{"compound": "polar orthorhombic (Pca21) Hf0.5Zr0.5O2 with Ge on 9.38% of the cation sites", "system": "stress-free, one quasi-random Zr15Hf14Ge3O64 cell", "method": "HSE06 on r2SCAN+rVV10 geometries", "remark": "not checked against measurements", "calculated band gap (counting any defect levels) [eV]": 5.63}
{"compound": "IL-type (ilmenite) SrCeO3", "system": "R-3 symmetry, under stress-free conditions", "method": "HSE06 on r2SCAN+rVV10 geometries", "remark": "not checked against measurements; the ilmenite-type cell's phonons weren't tested", "calculated band gap [eV]": 4.16}